Calculated properties

With DFT-r2SCAN, we obtain for LiPd6Pt (Fm-3m) a modulus of elasticity in shear of 59 GPa and an elastic modulus (E) of 158 GPa. With DD-RSH-CAM with spin-orbit coupling, we obtain for Zn2SiS4 (I-42m) a computed band-gap energy of 4.88 eV. With DFT-r2SCAN, we obtain for TiTa3 intermetallic (Cmmm) a compression modulus of 168 GPa. With r2SCAN+rVV10, we obtain for TiZr4SiSb2 (I4/mcm) an atomic volume of 20.0 Å³/atom. With the study of a defect (r2SCAN+rVV10, against HSE06's band edges), we obtain for Pt-site Rh (Rh_Pt) in lead platinum bromide (PbPtBr6) (C2/c) a mid-gap defect formation energy in the most favourable chemical-potential limit of 0.74 eV. Calculations on a (10-14)-oriented surface of tungsten nickel phosphide (WNiP2) (P63/mmc) with DFT-r2SCAN yield a ΔE_ads(H2O) at the r²SCAN level of -0.74 eV, a ΔE_ads(NH3) at the r²SCAN level of -1.30 eV and a r2SCAN adsorption energy difference (H2O minus NH3) of 0.561 eV. Calculations on iron cobalt germanide (Fe4Co5Ge) (C2/m) with DFT-r2SCAN yield a magnetic moment per atom of 2.07 Bohr magnetons per atom. Calculations on Ho2Ba3O5Cl2 (I4/mmm) with DFT-r2SCAN yield an atomic volume of 20.1 Å³/atom. Calculations on cesium platinum selenide (CsPt2Se3) (R-3m) with r2SCAN+rVV10 yield a ΔHf of -0.76 eV atom⁻¹. With DFT-HSE06, we obtain for In8Te3Se16S (I4/m) a computed band-gap energy of 1.93 eV. Calculations on zirconium bismuth telluride (Zr3BiTe) (P4/nmm) with DFT-r2SCAN yield a crystallographic density Dx of 7.55 g/cm3, a signed distance to the hull of all other phases (positive above) of 128 meV atom⁻¹, an E_coh of 4.87 eV atom⁻¹ and a total density of states (TDOS) at EF of 0.51 per eV per atom. With r2SCAN+rVV10, we obtain for nickel manganese telluride (Ni2MnTe3) (Pmmn) an atomic volume of 22.0 Å³/atom.